According to r2SCAN + Boltzmann transport with a constant mean free path, YZnGa [P6₃/mmc, hexagonal] (r²SCAN geometry) (remark: not checked against measurements) has a Δρ⊥/ρ0 (orbital, averaged over three axes, Bλ = 100 T·nm) of 1.9 %, a Δρ⊥/ρ0 (orbital, averaged over three axes, Bλ = 1000 T·nm) of 52 %, an orbital LMR at B × MFP = 100 T nm (mean of three axes) of 0.61 % and an orbital LMR at B × MFP = 1000 T nm (mean of three axes) of 11 %.
According to PBEsol (partly with r2SCAN force constants) + T-matrix and Boltzmann transport, a vacancy on the Si sublattice of 4H-silicon carbide (4H, hex. Si site, net charge +2, excl. free-carrier scattering, orientation avg.) (remark: the same calculation in r2SCAN missed its lab check on dopants that give free carriers; the defect's scattering is probably a little low; the change in the bonds probably reaches beyond the atoms calculated; rough, as it's largely extrapolated to long waves; from a small supercell, whose images affect the defect strongly; a lower structure may have been missed; this charge state may not be the stable one; sensitive to a small gap between the defect's levels) has a lattice thermal conductivity at 300 K for a defect concentration of 1 × 10²¹ cm⁻³ of 40.5 W/m·K.
At the r2SCAN-D4//ωB97X-D3(BJ) level, electron-impact ion-pair formation from gas-phase HfF₄(C₂H₄) producing HfF₄⁻ and C₂H₄⁺ (remark: not checked against measurements) shows a 0 K thermochemical threshold energy of 10.10 eV.
According to LAK on r2SCAN geometries, an O atom (bonded to 1 In and 2 Ga; 2.95 Å from the defect) at an O vacancy holding one H (charge +1; as H on metal; the missing O was bonded to 1 In, 1 Ga and 1 Zn; nearest metals Ga at 2.0 Å, Zn at 2.0 Å, In at 2.2 Å, In at 3.2 Å and In at 3.3 Å) in amorphous indium gallium zinc oxide with an atomic ratio of In:Ga:Zn = 4:2:3 (remark: such values missed their lab check; a learned potential made the glass; includes a lasting rearrangement of the glass) has a nuclear quadrupole coupling constant C_Q of ¹⁷O of 4.52 MHz.
According to RPBE-D3//r2SCAN+rVV10, SiMe2(NMe2)2 adsorbed on bare monoclinic WO3(001) (0.92 intact molecules per nm²) (remark: not checked against measurements; the gap nearly closes, so it's sensitive to the cell and method) has an adsorption energy E_ads (negative = exothermic) of -1.21 eV.
At the r2SCAN meta-GGA level, a Bᵢ center in ferroelectric orthorhombic hafnium oxide (in the lowest-lying minimum on its diffusion path) (remark: a rival form or path lies close; not checked against measurements) shows a ΔV_rel (q = +3, EF = EV) of 8.9 Å³ and a relaxation volume of the defect with charge +3, electron chemical potential at the CBM of 14.2 Å³.
At the r2SCAN+rVV10 level, an α-PbO₂-type TiO₂ supercell (8 formula units) containing 2 Sb_Ti and 2 N_O substitutional defects (stress-free, lowest-energy arrangement identified) (remark: this method missed its lab check; these methods wrongly put other TiO2 phases below rutile; the α-PbO2-type cell's phonons weren't tested) shows an energy with the rutile phase taken as zero of -33.4 meV per formula unit.
According to a collision-limit estimate on r2SCAN-D4//PBE0-D3(BJ), the gas-phase reaction GePhCl3 → GeCl3 + Ph (remark: not checked against measurements) has an upper-limit estimate of log10(k∞ / s⁻¹) at T = 200 °C of -17.1, an upper-limit estimate of log10(k∞ / s⁻¹) at T = 300 °C of -10.7 and an upper-limit estimate of log10(k∞ / s⁻¹) at T = 400 °C of -6.2.